DFT results

With r2SCAN meta-GGA, we obtain for Cl substituting for S (site 1 of 3) in La3NiInS7 (P63) (1 in 14) (remark: not the ground state) a total spin magnetic moment of the cell of 3 μ_B. Calculations on a neutral Cu interstitial in PbB2O3F2 (P31m) (24-atom cell) with vdW-DF-C09 yield a total spin magnetic moment of the cell of 1 μ_B and a max. atomic spin moment ms of 0.337 μ_B. With PBEsol+SOC, we obtain for a substitutional Mn impurity at the Cu site in stannite SnHgCu₂Te₄ (site fraction 1/8) (remark: doubtful: the moment doesn't fit the electron count, so bands are partly filled on this k-mesh) a total spin magnetic moment of the cell of 4.741 μ_B, a max. atomic spin moment ms of 4.078 μ_B and a largest orbital moment magnitude on any atom of 0.049 μ_B. Calculations on Cd substituting for Na in CsNa2As (Pmmn) (1 in 16) with BLYP (remark: doubtful) yield a total spin magnetic moment of the cell of 0.000 μ_B and a max. atomic spin moment ms of 0.000 μ_B.